DFT results

* ZnTiF<sub>6</sub> (space group P-31c): LDA (remark: without LO-TO splitting) highest-frequency Γ mode without LO–TO splitting 748 cm^-1
* Ag3VSSe3 (space group R3m): PBEsol (remark: without LO-TO splitting) highest-frequency Γ mode without LO–TO splitting 389 cm^-1